DFT results

crystal & symmetry & theory & atomic volume [Å³ per atom] \\
\hline
SnErGe & Cmcm & MACE-MPA-0 (machine-learned potential) & 23.6 \\